Simulation summary

At the r²SCAN level, AlAs3O9 in Cc shows an electrons per atom (filled shells, Al 3p) of 0.7, a band centre from the valence band top (filled shells, Al 3p) of -4.70 eV, an electrons per atom (filled shells, As 4s) of 0.5, a band centre from the valence band top (filled shells, As 4s) of -9.21 eV, an electrons per atom (filled shells, As 4p) of 1.2 and a band centre from the valence band top (filled shells, As 4p) of -5.15 eV.
According to r2SCAN+rVV10, Br8CdPbSn2 in P2/m has a mean Bader charge (Pb) of 1.22 e, a mean Bader charge (Cd) of 1.10 e, a mean Bader charge (Sn) of 1.22 e and a mean Bader charge (Br) of -0.60 e.
According to r²SCAN, SnVSe2 in P-6m2 has a mean Bader charge (Sn) of 0.35 e, a mean Bader charge (V) of 1.32 e and a mean Bader charge (Se) of -0.84 e.
According to r²SCAN, Sc5Zr3 in Cmmm has a unscreened plasma energy of free electrons of 2.48 eV, a least unscreened plasma energy over polarisations of 2.13 eV, a lowest plasmon of 6.75 eV, a plasmonic quality −ε1/ε2 at 633 nm of 0.25, a sunlight absorbed by an opaque piece of 39 % and a daylight through a 10 nm film of 28 %.
According to r2SCAN with spin–orbit coupling, Co2VIn in P4/mmm has a spin magnetisation of 0.06 T.
At the r2SCAN+rVV10 level, Cs2Li4BiAs in Pmm2 shows a field gradient Vzz (Bi) of -19.0 ×10²¹ V/m², a field gradient's asymmetry (Bi) of 0.95, a quadrupole coupling size (Bi) of 193 MHz, a highest NQR line (Bi) of 29.7 MHz, a field gradient Vzz (As) of 4.09 ×10²¹ V/m² and a field gradient's asymmetry (As) of 0.34.
According to r²SCAN, Ca5SbSi2 in I4/mcm has a bulk modulus of 44 GPa.
According to r²SCAN, Cr4MnRh15 in P4/mmm has an energy of formation of -0.17 eV/atom.
According to HSE06, C30H16Cl2CuN4O4 in P-1 has a sizes of the largest moments within atomic spheres (Cu) of 0.68 μB.
At the r²SCAN level, Eu2O7Tc2 pyrochlore shows a plasma frequency of 0.60 eV, a rms Fermi velocity of 0.43 ×10⁵ m/s, a resistivity times mean free path of 77.5 ×10⁻¹⁶ Ω m² and a spin polarisation of current of 100 %.
According to r²SCAN, La4Pt3Zn in Pmm2 has a shear modulus of 16.0 GPa, a Young's modulus of 44.6 GPa, a Poisson ratio of 0.40, a density of 9.68 g/cm³, a hydrostatic bulk modulus of 73.9 GPa and a universal anisotropy index of 0.87.
In the lab, K2Co(SeO4)2·6H2O (P21/c) shows a size of the birefringence of 0.0222 (monoclinic Tutton's salt, single crystal, at 589 nm). At the r2SCAN+U shifted to the HSE06 gap level, K2Co(SeO4)2·6H2O in P21/c shows a refractive index at long wavelengths of 1.57, an electronic permittivity of 2.45, a refractive index at 589 nm of 1.58, a birefringence at long wavelengths of 0.010, a birefringence at 589 nm of 0.011 and a Abbe number of 56.
According to r2SCAN shifted to the HSE06 gap, KLiO2Zn in C2/m has a refractive index at 589 nm (nearly perpendicular to the bc plane) of 1.77, a refractive index at 589 nm (at 5° from c) of 1.79 and a refractive index at 589 nm (along b) of 1.80.
According to r²SCAN, CrIrNbTi in F-43m has an electrons per atom (filled shells, Ti 3d) of 2.8, a band centre from the Fermi level (filled shells, Ti 3d) of -2.43 eV, an electrons per atom (filled shells, Nb 4d) of 4.2, a band centre from the Fermi level (filled shells, Nb 4d) of -3.12 eV, an electrons per atom (filled shells, Cr 3d) of 5.3 and a band centre from the Fermi level (filled shells, Cr 3d) of -1.47 eV.
According to r2SCAN+rVV10, BrLuTe in Pmmn has a hole mass (along a) of 0.22 m_e, a hole mass (along b) of 0.52 m_e and a hole mass (along c) of 17 m_e.
According to r²SCAN, ScSn in Cmcm has a bulk modulus of 76 GPa.
At the r2SCAN+rVV10 level, Ag4Ge2Te5 in R-3m shows a band centre from the Fermi level (filled shells, Te 5s) of -11.37 eV, an electrons per atom (filled shells, Te 5p) of 4.4 and a band centre from the Fermi level (filled shells, Te 5p) of -2.79 eV.
At the r²SCAN level, AuBa2Zn in P4/mmm shows a colour CIELAB (L*) of 73, a colour CIELAB (a*) of -4, a colour CIELAB (b*) of -2 and a colour CIELAB (C*) of 5.
According to r2SCAN+rVV10, HfMo2O8 in P-3m1 has an electron mass (in the ab plane) of 0.74 m_e and an electron mass (along c) of 10 m_e.
According to r²SCAN, AgCCoY2 in P4/mmm has a unscreened plasma energy of free electrons of 3.11 eV, a least unscreened plasma energy over polarisations of 3.00 eV, a lowest plasmon of 13.84 eV, a sunlight absorbed by an opaque piece of 50 %, a daylight through a 10 nm film of 33 % and a width of hyperbolic range of 0.00 eV.
At the r²SCAN level, Pt4Ru5 in I4/mmm shows a states at the Fermi level per eV per atom of its element (Ru 4d) of 1.05 and a states at the Fermi level per eV per atom of its element (Pt 5d) of 0.46.
At the r²SCAN level, Y2Sc4C3S3 in C2/c shows a mean electron mass of 0.32 m_e.
At the HSE06 level, Li4O6RhSn in C2 shows a sizes of the largest moments within atomic spheres (Rh) of 0.58 μB and a sizes of the largest moments within atomic spheres (O) of 0.11 μB.
At the r2SCAN+rVV10 level, Ba2InO3I in P4/nmm shows an electron density of states mass of 0.39 m_e, an effective density of conduction states at 300 K of 6e+18 per cm³, a distance to the next conduction band of 0.15 eV, a hole mass of 1.6 m_e, a hole density of states mass of 3.3 m_e and an effective density of valence states at 300 K of 1.5e+20 per cm³.